## a-InGaZnO4 cooled at a rate of 270 × 10¹² K/s, In atom (bonded to 5 O at 2.13 to 2.21 Å), sample 8, generated by quenching, no defect introduced
HSE06 on r2SCAN geometries results
remark: such values missed their lab check, which had only other elements; a learned potential made the glass; the sign means little, as η is near 1
¹¹⁵In NQCC (C_Q): 251 MHz